gaseous CdCl⁻, singlet, anion of: cadmium monochloride / ωB97X-D3(BJ) / Hirshfeld partial charge on cadmium -0.32 e / Hirshfeld partial charge on chlorine -0.68 e
the gas-phase reaction Al(dmap)Cl2 → Al(dmap)Cl + Cl, dmap: 1-dimethylamino-2-propoxide / a collision-limit estimate on PBE0-D3(BJ) with Lindemann falloff (remark: not checked against measurements) / decadic logarithm of the maximum rate coefficient in s⁻¹ at 300 °C in 100 Pa of N2 -29.6
adsorbate-free W(100), one impact of a neutral 25 eV He atom, 0° off-normal, 0 K slab, initial line of flight 1.18 Å from W in the top layer and 1.37 Å from W at z = 1.5 Å, depth z positive into the slab from the outermost host atom / r²SCAN molecular dynamics (remark: one trajectory, not a mean) / projectile depth at 0.4 fs -3.27 Å / projectile depth at 2.2 fs -2.62 Å / projectile depth at 4.1 fs -1.97 Å / projectile depth at 6 fs -1.32 Å / projectile depth at 8 fs -0.68 Å / projectile depth at 10.1 fs -0.06 Å
bare α-Al2O3(0001), ordered monolayer of the thiol C8H18S (R-SH → RS* + H*, R = octyl, H* on a surface anion), 3.41 molecules per nm², 2 per cell / optB88-vdW on rev-vdW-DF2 geometries (remark: not checked against measurements) / average reaction energy per adsorbate (uncoated surface and gas as reference, negative = favourable) -2.33 eV
non-crystalline Ga-Zn oxide of metal composition Ga:Zn = 5:1, O atom (bonded to 3 Ga at 1.86 to 1.90 Å) (the 2nd highest in coupling of 3 such), pristine structure from quench run 2 / r²SCAN with semicore states (remark: such values missed their lab check; a learned potential made the glass) / NQCC C_Q for ¹⁷O 5.26 MHz
Zn and Ge co-doped wurtzite AlN (4.17% and 4.17% of cation sites, respectively), unstressed single-domain crystal, disorder represented by a single Al44Zn2Ge2N48 quasirandom cell / r²SCAN+rVV10 (remark: not checked against measurements) / stiffness tensor element c11 399 GPa / stiffness tensor element c12 139 GPa / stiffness tensor element c13 106 GPa / stiffness tensor element c33 385 GPa / stiffness tensor element c44 118 GPa
YF3 bulk phase (space group Pnma), etch reaction YF3(s) + 3 Hhfac(g) → Y(hfac)3(g) + 3 HF(g) / HSE06-D3(BJ)//r²SCAN+rVV10 (remark: only r2SCAN+rVV10 has a lab check's verdict) / overall reaction energy, normalized per atom removed 2.62 eV
mono-H-terminated Ge(100)-(2×1) (one H bonded to each dimer atom), etch step (*Ge)2(*GeH)GeH + N2O(g) → (*Ge)(*GeH)GeH-O-*Ge + N2(g) (N2O inserting O into the Ge-Ge back bond), 1.28 nm² surface cell / r²SCAN+rVV10 (remark: other bonds change too) / ZPVE correction to ΔE_rxn (separated products relative to separated reactants) -0.06 eV